| compound | system | functional | shortest hydrogen bond (O-H···I, from the surface's H to the acceptor) [Å] | largest change in I-C bond length on adsorption [Å] | largest change in C-H bond length on adsorption [Å] | largest change in C-C bond length on adsorption [Å] |
|---|---|---|---|---|---|---|
| EtI adsorbed on α-cristobalite SiO2(101) with 4.9 single silanols per nm² | intact molecule, surface coverage 0.61 nm^-2 | r2SCAN+rVV10 | 2.59 | 0.015 | 0.004 | -0.002 |